[DFT (r2SCAN)] amorphous InGaZnO_x (In/Ga/Zn molar ratio 5/1/6), O atom (bonded to 1 In, 1 Ga and 2 Zn; 3.92 Å from the defect) at an O vacancy (charge +2; the missing O was bonded to 2 In and 1 Zn; nearest metals Zn at 2.1 Å, In at 2.4 Å, In at 2.4 Å, Zn at 3.0 Å and In at 3.3 Å) (remark: not checked against measurements; a learned potential made the glass; includes a lasting rearrangement of the glass; without the cell's charged background, about 0.2 eV higher per unit of positive charge; with the core hole its sign may differ): initial-state O 1s binding-energy shift (relative to its element's mean in the defect-free film) = 0.33 eV, initial-state O 1s binding-energy shift (relative to the same atom without the defect) = -0.03 eV
[rev-vdW-DF2] otherwise H-terminated Si(001)-2×1, band of the Si-H stretch of SiH2 bonded to Cl and Ge (2 modes per cell) at the reacting site after the step SiH2Cl2(g) → SiH2Cl* + Cl* (at neighbouring atoms of two dimers in one row (bare Ge and bare Ge)), computational cell 2.4 nm² in area (remark: not checked against measurements; the product may have lower forms): infrared intensity (per cell, field normal to the surface) = 19 km/mol
[rev-vdW-DF2//r2SCAN+rVV10] hydroxylated monoclinic ZrO2(001), with 7.5 bridging OH per nm², reaction O-H* + HfCp(NMe2)3 → O-Hf(C5H5)(NMe2)2* + HNMe2 (first ligand exchange), simulation box cross-sectional area: 1.07 nm2 (remark: r2SCAN+rVV10 missed its lab check on barriers; crowded by its periodic images): activation barrier (from the adsorbed state) = 0.15 eV, transition-state energy (relative to the separated reactants) = -0.82 eV, reverse barrier (from the adsorbed products) = 0.53 eV
[B2GP-PLYP-D3(BJ)//ωB97X-D3(BJ)] F-loss channel forming SF⁻ in DEA to gaseous SF2 (remark: not checked against measurements): thermochemical threshold energy at 0 K = 1.54 eV
[r2SCAN+rVV10] substitutional Cu on the Hf site in freestanding 1T-HfS2 monolayer (remark: not checked against measurements): formation energy when neutral (from fcc Cu and hcp Hf) = 7.06 eV
[r2SCAN+rVV10] perovskite BaTiO3 supercell of 8 formula units with 1 Ti replaced by Ca and 1 O removed, minimum-energy configuration among those examined, symmetry P1, at zero applied stress (remark: not checked against measurements; a lower form of the perovskite cell exists; functionals give different space groups): effective coordination number of Ti = 4.6, largest displacement of Ti from its ideal site = 0.30 Å, mean bond length of Ca = 2.289 Å, shortest bond of Ca = 2.246 Å, effective coordination number of Ca = 5.9, largest displacement of Ca from its ideal site = 0.06 Å
[hybrid DFT (HSE06)] Si2N2O [Cmc21], O on N's site next to interstitial H, charge +1, spin 1/2, about C1 symmetry, nucleus: N with 3 Si at 1.72 to 1.73 Å, 2.52 Å from the atom with the most spin (remark: this charge is never the stable one): isotropic ¹⁴N hyperfine coupling a = 6.40 MHz, axial ¹⁴N hyperfine coupling b (A∥ = a + 2b) = 2.05 MHz, quadrupole coupling eQVzz/h of ¹⁴N = -2.20 MHz, field-gradient asymmetry η = 0.05, net spin on the atom (in its Voronoi cell) = 0.033 electrons, net s spin on the atom (in its PAW sphere) = 0.003 electrons
[DFT (r2SCAN)] Cu at the Ir/β-Si3N4 coincidence phase boundary, (111) plane of Ir against (0001) plane of β-Si3N4, solute on an Ir site, 0.9 Å from the interface, 1.60 nm²/solute, 25:3 matched surface cells, rotated 30°, Si3N4 strained by 3.2%/3.2% (remark: not checked against measurements; an idealized interface, with no sites tried inside the Si3N4): segregation energy from a substitutional site in bulk Ir (negative if bound) = -0.47 eV
[r2SCAN+rVV10] N3≡Ga• dangling bond near the Al2O3/Al0.25Ga0.75N(0001) interface, 0.9 Å into the Al0.25Ga0.75N from interface 1, the Ga face, (0001), of Al0.25Ga0.75N against Al2O3, total charge 0, reaction: Ga• + H2 → Ga-H + H (remark: one path at one site in one model; not checked against measurements): energy of the initial state relative to the neutral dangling bond alone and H2 in the gas = 0.74 eV, energy of the transition state relative to the neutral dangling bond alone and H2 in the gas = 1.36 eV, energy of the final state relative to the neutral dangling bond alone and H2 in the gas = 1.29 eV, reaction energy from separated reactants to separated products = 1.37 eV
[a collision-limit estimate on r2SCAN-D4//PBE0-D3(BJ)] gas-phase reaction Ti(NHMe)(OMe)3 → Ti(OMe)3 + NHMe (remark: not checked against measurements): log10 of an upper bound on the high-pressure rate constant in s⁻¹ (200 °C) = -14.2, log10 of an upper bound on the high-pressure rate constant in s⁻¹ (300 °C) = -8.2, log10 of an upper bound on the high-pressure rate constant in s⁻¹ (400 °C) = -3.9
[transition-state theory on HSE06-D3(BJ)//r2SCAN+rVV10] amorphous HfO2 with 6.7 OH per nm², reaction ZrCp(NMe2)3 → Zr(C5H5)(NMe2)2* + NMe2* (ZrCp(NMe2)3 = (cyclopentadienyl)tris(dimethylamido)zirconium), 1.19 nm² cell, gas at 10 Pa (remark: r2SCAN+rVV10 missed its lab check on sticking probabilities; a lower path may exist; includes a rearrangement of the surface; one patch of a glass that a learned potential made; the product can fall back, so it assumes a further step that takes 1 s; the saddle may be that of another motion; with estimated vibrations): log10 of the net rate per site in s⁻¹, ignoring competing reactions (150 °C) = -13.5, log10 of the net rate per site in s⁻¹, ignoring competing reactions (250 °C) = -13.4, log10 of the net rate per site in s⁻¹, ignoring competing reactions (350 °C) = -14.2, log10 of the net rate per site in s⁻¹, ignoring competing reactions (450 °C) = -14.8
[LDA on r2SCAN+rVV10 geometries] La_Hf + V_O complex at the (100)-plane 180° domain wall in Pca2₁ orthorhombic Hf0.5Zr0.5O2, with the tetragonal pattern reversed and the polar layers in register, cations ordered in planes that alternate along c, charge +1, defect at (0, 0, 0) and (0.25, -0.25, 0.25) of the non-polar parent's cell, 3-fold O site, one defect per 51 Å² of wall, wall moving with oxygen crossing the cation plane (remark: not checked against measurements): barrier for the same area of wall without the defect = 0.138 eV
[r2SCAN-D4/SMD//B3LYP-D4] the aqueous cleavage of the Si-O bond of Si(OH)3-OSi(OH)3 (a cluster model of SiO2) by H3PO4, 3 further explicit waters, etchant at 1 mol/L, associative path (remark: this method missed its lab check; the change with temperature is unreliable): log10 of the Eyring rate per bond in s⁻¹ (80 °C, 1 mol/L of etchant) = 1.1, log10 of the Eyring rate per bond in s⁻¹ (160 °C, 1 mol/L of etchant) = 1.2
[HSE06 on r2SCAN geometries] amorphous ternary oxide containing indium and gallium in a mole ratio of 1 to 1, O atom (bonded to 1 In and 2 Ga; 3.48 Å from the defect) at an O vacancy (charge 0; the missing O was bonded to 1 In and 2 Ga; nearest metals Ga at 1.7 Å, Ga at 1.7 Å, In at 2.5 Å, In at 2.9 Å and Ga at 3.2 Å) (remark: such values missed their lab check; a learned potential made the glass): quadrupole coupling C_Q of ¹⁷O = 4.05 MHz
[hybrid DFT (HSE06)] cubic Y2O3, W_i center, each chemical potential set to the energy per atom of the pure element (remark: a lower state may be missing; a hybrid suits this metal reservoir poorly; not checked against measurements): formation energy with Fermi level in mid gap = 4.19 eV, most stable charge with Fermi level in mid gap = 3 e, formation energy with Fermi level at valence band top (charge +5) = -8.04 eV, formation energy with Fermi level at valence band top (charge +4) = -6.31 eV, formation energy with Fermi level at valence band top (charge +3) = -4.29 eV, formation energy with Fermi level at valence band top (charge +2) = -1.01 eV
[DFT (r2SCAN)] hexagonal GaN [No. 186], wurtzite, under hydrostatic tensile stress: stiffness of the softest long-wavelength acoustic wave (at 12% mean linear strain) = 34.6 GPa
[r2SCAN+rVV10] bare TiN(100), reaction Ru(C6H6)(chd) → Ru(chd)* + C6H6* (Ru(C6H6)(chd) = (benzene)(1,3-cyclohexadiene)ruthenium) at a full inhibitor layer of acetylacetone (enol) (bound by Hacac → C5H7O2* + ½ H2; 3.4 per nm²), less one molecule per cell,, 1.78 nm² cell (remark: not checked against measurements; from a constrained structure, not a true saddle): transition-state energy (relative to the separated reactants) = 0.83 eV, shift of the transition-state energy by the inhibitor (inhibited less uninhibited surface, each at its best site) = 1.79 eV
[r2SCAN with HSE06 band edges] 4H-SiC [P63mc], Hf on C's site, on the 2b site with 4 Si neighbours at a mean 1.88 Å, with the pure elements as reservoirs (remark: not converged with the cell's size; not checked against measurements): formation energy with Fermi level in mid gap = 8.66 eV, most stable charge with Fermi level in mid gap = 2 e
[LAK on r2SCAN geometries] amorphous In-Ga-Zn oxide (In:Ga:Zn = 1:3:2), Zn atom (bonded to 4 O at 1.89 to 2.14 Å), defect-free, quenched sample 4 (remark: such values missed their lab check; a learned potential made the glass): quadrupole coupling C_Q of ⁶⁷Zn = -32.9 MHz
[optB88-vdW//r2SCAN+rVV10] a-SiO2 (4.1 OH/nm²), reaction O-H* + MoF6 → O-MoF5* + HF at a full inhibitor layer of bis(dimethylamino)dimethylsilane (bound by SiMe2(NMe2)2 + H* → SiC4H12N* + C2H7N; 2.1 per nm²), less one molecule per cell,, 1.45 nm² of surface per supercell (remark: not checked against measurements; its electronic state is in doubt; one patch of a glass that a learned potential made; the reference layer relaxed to a lower form; the slab has a lower form): activation barrier (from the adsorbed state) = 1.09 eV
[PBE0-D3(BJ)] gas-phase reaction GeI4 → GeI3 + I: bond dissociation enthalpy at 298 K = 214.4 kJ/mol, reaction entropy at 298 K and 1 bar = 155 J/(mol K)
[DFT (PBEsol)] Au, Pt_Au-V_Au, in the most stable geometry along its diffusion pathway (remark: a rival form or path lies close; this method missed its lab check): relaxation volume = -8.9 Å³
[transition-state theory on r2SCAN+rVV10] W (110), bare, (ethylcyclopentadienyl)(pyrrolyl)ruthenium adsorbed, 1.13 nm² supercell, gas pressure 10 Pa (remark: crowded by its periodic images; the adsorbed molecule has a nearly broken bond): log10 of the equilibrium fractional coverage by the intact molecule, ignoring reactions (250 °C) = 0.0
[DFT (r2SCAN)] amorphous InGaZnO_x (In/Ga/Zn molar ratio 3/1/2), O atom (bonded to 2 In, 1 Ga and 1 Zn; 3.36 Å from the defect) at interstitial H (charge +1; as a hydroxyl; nearest metals Zn at 2.3 Å, Zn at 2.3 Å, Zn at 2.5 Å, In at 2.6 Å and In at 2.7 Å) (remark: not checked against measurements; a learned potential made the glass; without the cell's charged background, about 0.2 eV higher per unit of positive charge; with the core hole its sign may differ): initial-state O 1s binding-energy shift (relative to its element's mean in the defect-free film) = -0.20 eV, initial-state O 1s binding-energy shift (relative to the same atom without the defect) = 0.07 eV
[HSE06-D3//r2SCAN+rVV10] N2H4 on an a-InGaZnO4 surface with an OH density of 6.9 nm⁻², not dissociated, surface concentration 0.86E14 cm-2 (remark: not checked against measurements; one small patch, and a learned potential made the glass; the surface is metastable, as it has a lower form): adsorption energy (negative if bound) = -1.25 eV
[HSE06 (relaxed in HSE06)] N-for-O substitution in amorphous Ga-Zn oxide with 2 Ga to every 1 Zn, at an O site with original Ga–O bond lengths of 1.86, 1.92 and 2.02 Å (remark: a learned potential made the glass; not checked against measurements, and a related check on crystals missed; one site in one model; includes a lasting rearrangement of the glass): transition level below conduction band (+1/0) = 1.59 eV, transition level above valence band (+1/-1) = 1.26 eV, transition level above valence band (+1/0) = 1.20 eV
[TASK on r2SCAN+rVV10 geometries] a shorted capacitor of tetragonal (P4mm) PbZr0.5Ti0.5O3 (001) between O-ended RuO2(101) electrodes, 11 cation planes thick, ending in PbO, ordered alloy, rutile RuO2 strained to fit the film, single domain (remark: the same calculation in r2SCAN+rVV10 missed its lab check; the electrode is strained by up to 5.5%; an interface reacted; includes any change in the interface's bonding): change in the electron barrier on polarization switching (pointing away from the electrode minus toward it) = 1.06 eV
[hybrid DFT (HSE06)] rhombohedral perovskite AlLaO3, H_i-H_i, most favourable atomic arrangement for each defect charge (remark: rough, as the host's stress is far from linear; not checked against measurements): pressure coefficient of the transition level's height above the valence band (+2/0) = -1 meV/GPa, pressure coefficient of the transition level's depth below the conduction band (+2/0) = -8 meV/GPa
[DFT (PBEsol)] vacancy on the Ni sublattice at the Ni/Si-terminated (111) facet of L1_2-type Ni3Si, ideal bulk-truncated surface (remark: the same calculation in r2SCAN missed its lab check on pure metals' adatoms): migration barrier = 0.75 eV, activation energy of diffusion, formation plus migration (stoichiometric crystal at 300 °C) = 1.71 eV
[r2SCAN+rVV10//rev-vdW-DF2] gaseous In2(C2H6NO)2(Me)4 in the saturated vapor over solid In2(C2H6NO)2(Me)4 (C2H6NO has SMILES CN(C)[O-]), molecular crystal, space group P21/c, Z = 2 in the primitive cell, hypothetical structure based on the Ga analogue (remark: the same calculation in rev-vdW-DF2 missed its lab check on differences between like compounds; melting and decomposition are ignored; the real compound may be bridged, and far less volatile): mole fraction (at the temperature where the vapor pressure is 1 Torr) = 1
[ωB97M-V/C-PCM//B3LYP-D4] aqueous cleavage of the Si-C bond of Si(OH)3-CH2SiH3 (a cluster model of SiC or SiCO) by F⁻ with NH4⁺, explicit solvation by 3 extra waters, 1 molar etchant in preassociated form, associative channel (remark: this method missed its lab check; the change with temperature is unreliable): log10 of the Eyring rate per bond in s⁻¹ (80 °C, 1 mol/L of preassociated etchant) = -8.6
[DD-r2SCAN] α-Al2O3 [No. 167], P_Al center, total magnetic moment 1 μB for q = -3 and 0 μB for q = -4 (remark: one charge is never the lowest (negative U); an unsure charge correction; such values missed their lab check): vertical photoionization energy (electron release from charge -4) = 3.83 eV, vertical emission energy if radiative (hole capture at charge -4) = 6.32 eV